Simulation summary

crystal; space group; case; functional; remark; result
isolated F adatom on an unsupported 1T-ZrSe₂ monolayer; -; -; rev-vdW-DF2; "a shallow level, mostly set by the cell's size; depends on the cell's size; such values missed their lab check"; "E(0/−1) - E_VBM 0.15 eV; E_CBM - E(0/−1) 0.31 eV; vacuum-referenced (0/-1) charge transition level -5.61 eV"
ZnInGaO₄; R3m, rhombohedral; Hf_{Ga} center, ordered approximant, 1e20 defects/cc, each with charge +1, excl. free-carrier scattering, directional avg.; HSE06 (partly with r2SCAN force constants) + T-matrix and Boltzmann transport; "the same calculation in r2SCAN missed its lab check on dopants that give free carriers; the defect's scattering is probably a little low; the real, disordered material conducts heat much less well"; "lattice contribution to thermal conductivity at 300 K including boundary scattering with Lb = 20 nm 5.25 W/mK; lattice contribution to thermal conductivity at 300 K including boundary scattering with Lb = 100 nm 9.02 W/mK; lattice contribution to thermal conductivity at 300 K including boundary scattering with Lb = 1000 nm 15.0 W/mK"